First-principles data

Formula  Functional  Energy from the start [eV]
Si: silicon with 2 Si removed, in charge state −1, structure 146d13  r²SCAN  -1.16